DFT results

| Formula | System | Theory | Remark | Result |
|---|---|---|---|---|
| amorphous In-Ga-Zn oxide (In:Ga:Zn = 4:1:1) | O atom (bonded to 2 In and 1 Ga; 2.55 Å from the defect) at interstitial H (charge -1; as a hydroxyl; nearest metals Ga at 2.3 Å, In at 2.4 Å, In at 2.6 Å, Zn at 2.7 Å and In at 2.7 Å) | r2SCAN | such values missed their lab check; a learned potential made the glass; metals trap two of the electrons, and in HSE06 such forms are almost never as stable as charge +1; the sign means little, as η is near 1 | ¹⁷O quadrupole coupling constant (C_Q) 3.48 MHz; EFG asymmetry parameter η 0.99 |
| a single Co adatom on Ru(0001) with Al in a quarter of its top layer | - | PBEsol | the same calculation in r2SCAN+rVV10 missed its lab check on metal adatoms; the added element's arrangement is assumed | energy change on adsorbing an isolated atom on the surface (negative if bound) -4.753 eV |
| hydroxylated monoclinic ZrO2(-111), with 4.5 bridging OH per nm² | reaction Ru(tmm)(CO)3 → Ru(tmm)(CO)2* + CO (Ru(tmm)(CO)3 = tricarbonyl(trimethylenemethane)ruthenium) at a full inhibitor layer of aniline (bound by aniline + OH* → C6H6N* + H2O; 2.3 per nm²), 1.33 nm² cell, gas at 10 Pa | transition-state theory on r2SCAN+rVV10 | not checked against measurements; with estimated vibrations | log10 of the prefactor of the reaction from the adsorbed state in s⁻¹ at 250 °C 12.7; log10 of the forward rate constant from the adsorbed state (s⁻¹) at 250 °C -8.8 |
| RP-structured Sr₃Ti₂O₇ | (001) epitaxial film at a biaxial misfit strain of -0.5%, I4/mmm phase | DD-PBE0 on r2SCAN+rVV10 geometries | not checked against measurements | theoretical VBM–CBM gap 3.63 eV |